First-principles data

NbNi$_2$P$_2$ in P$\bar{3}$m1, trigonal
functional: r2SCAN meta-GGA
principal EFG component V$_{zz}$ at the Nb site: -3.58 ×10²¹ V/m²
(V$_{xx}$ − V$_{yy}$)/V$_{zz}$ at the Nb site: 0.00
absolute value of eQV_zz/h at the niobium nucleus: 27.7 MHz
max. NQR freq. (Nb): 4.61 MHz
principal EFG component V$_{zz}$ at the Ni site: 1.62 ×10²¹ V/m²
(V$_{xx}$ − V$_{yy}$)/V$_{zz}$ at the Ni site: 0.00

Cs$_6$SI$_2$Cl$_2$ in C2/m, monoclinic
functional: r2SCAN+rVV10
principal EFG component V$_{zz}$ at the S site: 0.71 ×10²¹ V/m²
(V$_{xx}$ − V$_{yy}$)/V$_{zz}$ at the S site: 0.35
absolute value of eQV_zz/h at the sulfur nucleus: 1.19 MHz
max. NQR freq. (S): 0.607 MHz
principal EFG component V$_{zz}$ at the I site: -0.86 ×10²¹ V/m²
(V$_{xx}$ − V$_{yy}$)/V$_{zz}$ at the I site: 0.42

cubic double perovskite Ba$_2$CaOsO$_6$
functional: r2SCAN meta-GGA
principal EFG component V$_{zz}$ at the Ba site: 0.00 ×10²¹ V/m²
principal EFG component V$_{zz}$ at the Ca site: 0.00 ×10²¹ V/m²
principal EFG component V$_{zz}$ at the Os site: 0.00 ×10²¹ V/m²
principal EFG component V$_{zz}$ at the O site: 3.60 ×10²¹ V/m²
(V$_{xx}$ − V$_{yy}$)/V$_{zz}$ at the O site: 0.00
absolute value of eQV_zz/h at the oxygen nucleus: 2.23 MHz

Cs$_2$PbCdBr$_6$ in Fm$\bar{3}$m, cubic
functional: r2SCAN+rVV10
principal EFG component V$_{zz}$ at the Cs site: 0.00 ×10²¹ V/m²
principal EFG component V$_{zz}$ at the Pb site: 0.00 ×10²¹ V/m²
principal EFG component V$_{zz}$ at the Cd site: 0.00 ×10²¹ V/m²
principal EFG component V$_{zz}$ at the Br site: 22.9 ×10²¹ V/m²
(V$_{xx}$ − V$_{yy}$)/V$_{zz}$ at the Br site: 0.00
absolute value of eQV_zz/h at the bromine nucleus: 171 MHz

IrAsTe4 in P2/m
functional: r2SCAN+rVV10
principal EFG component V$_{zz}$ at the As site: 5.52 ×10²¹ V/m²
(V$_{xx}$ − V$_{yy}$)/V$_{zz}$ at the As site: 0.98
absolute value of eQV_zz/h at the arsenic nucleus: 41.5 MHz
max. NQR freq. (As): 23.8 MHz

Ga$_3$Te$_3$I in Pnma, orthorhombic
functional: r2SCAN+rVV10
principal EFG component V$_{zz}$ at the I site: 59.0 ×10²¹ V/m²
(V$_{xx}$ − V$_{yy}$)/V$_{zz}$ at the I site: 0.19
absolute value of eQV_zz/h at the iodine nucleus: 982 MHz
max. NQR freq. (I): 293 MHz

Rb2ThI4Cl2 in C2/m
functional: r2SCAN+rVV10
principal EFG component V$_{zz}$ at the Rb site: -1.44 ×10²¹ V/m²
(V$_{xx}$ − V$_{yy}$)/V$_{zz}$ at the Rb site: 0.55
absolute value of eQV_zz/h at the rubidium nucleus: 4.64 MHz
max. NQR freq. (Rb): 2.43 MHz
principal EFG component V$_{zz}$ at the Th site: -30.1 ×10²¹ V/m²
(V$_{xx}$ − V$_{yy}$)/V$_{zz}$ at the Th site: 0.07

NiAs-type zirconium monotelluride in P6$_3$/mmc, hexagonal
functional: r2SCAN meta-GGA
principal EFG component V$_{zz}$ at the Zr site: -0.20 ×10²¹ V/m²
(V$_{xx}$ − V$_{yy}$)/V$_{zz}$ at the Zr site: 0.00
absolute value of eQV_zz/h at the zirconium nucleus: 0.845 MHz
max. NQR freq. (Zr): 0.254 MHz
principal EFG component V$_{zz}$ at the Te site: 7.90 ×10²¹ V/m²
(V$_{xx}$ − V$_{yy}$)/V$_{zz}$ at the Te site: 0.00

Y2AlSb in Amm2
functional: r2SCAN+rVV10
principal EFG component V$_{zz}$ at the Al site: -2.38 ×10²¹ V/m²
(V$_{xx}$ − V$_{yy}$)/V$_{zz}$ at the Al site: 0.44
absolute value of eQV_zz/h at the aluminum nucleus: 8.45 MHz
max. NQR freq. (Al): 2.45 MHz
principal EFG component V$_{zz}$ at the Sb site: -7.64 ×10²¹ V/m²
(V$_{xx}$ − V$_{yy}$)/V$_{zz}$ at the Sb site: 0.32

Fr$_3$Cu$_2$Cl$_6$ in I4/mmm, tetragonal
functional: r2SCAN+rVV10
principal EFG component V$_{zz}$ at the Cu site: -10.8 ×10²¹ V/m²
(V$_{xx}$ − V$_{yy}$)/V$_{zz}$ at the Cu site: 0.19
absolute value of eQV_zz/h at the copper nucleus: 57.4 MHz
max. NQR freq. (Cu): 28.9 MHz

TiVCu$_4$Al$_2$ in P4/mmm, tetragonal
functional: r2SCAN meta-GGA
principal EFG component V$_{zz}$ at the Ti site: -0.08 ×10²¹ V/m²
(V$_{xx}$ − V$_{yy}$)/V$_{zz}$ at the Ti site: 0.95
absolute value of eQV_zz/h at the titanium nucleus: 0.457 MHz
max. NQR freq. (Ti): 0.088 MHz
principal EFG component V$_{zz}$ at the V site: 1.14 ×10²¹ V/m²
(V$_{xx}$ − V$_{yy}$)/V$_{zz}$ at the V site: 0.99

Mg$_{11}$Ni$_4$Ga$_9$ in Cmmm, orthorhombic
functional: r2SCAN meta-GGA
principal EFG component V$_{zz}$ at the Ni site: -0.92 ×10²¹ V/m²
(V$_{xx}$ − V$_{yy}$)/V$_{zz}$ at the Ni site: 0.59
absolute value of eQV_zz/h at the nickel nucleus: 3.58 MHz
max. NQR freq. (Ni): 1.89 MHz